First-principles data

| Formula | Space group | System | Functional | Remark | Maximum zone-center phonon frequency (no LO-TO splitting) [cm-1] |
|---|---|---|---|---|---|
| GaAl3As2PSb | Pm, #6 | - | HSE06 | without LO-TO splitting | 413 |
| ZnInAlTe4 | I-4, #82 | - | r2SCAN | without LO-TO splitting | 311 |
| MgDy2Co2 | Immm, #71 | 1.5 GPa | PET-OMat-S (machine-learned potential) | without LO-TO splitting | 277 |
| Cd2Hg2ZnS5 | I-4m2, #119 | -1.5% equibiaxial strain in (001) | PBEsol | without LO-TO splitting | 299 |
| AgSnSb | F-43m, #216 | +1.5% [001] uniaxial strain | vdW-DF2 | without LO-TO splitting | 83 |
| Ti6PtAl2 | P-62m, #189 | - | PET-OMAD-S (machine-learned potential) | without LO-TO splitting | 362 |
| Sn7C | P-43m | +1.5% shear strain between [001] and [110] | r2SCAN | without LO-TO splitting | 432 |
| CdB2SiO6 | R-3, #148 | - | SevenNet-0 (machine-learned potential) | without LO-TO splitting | 1213 |
| AuZn5 | P-62m | -1% biaxial strain in the (0001) plane | PBEsol | without LO-TO splitting | 203 |
| CaHfSb2 | R3m, #160 | at the lattice parameters of CaTiSb2 | MACE-MPA-0 (machine-learned potential) | without LO-TO splitting | 202 |
| V3S5Se | P3m1, #156 | - | rVV10 | without LO-TO splitting | 401 |
| Ag5Zn | P-6m2, #187 | - | HSE06 | without LO-TO splitting | 180 |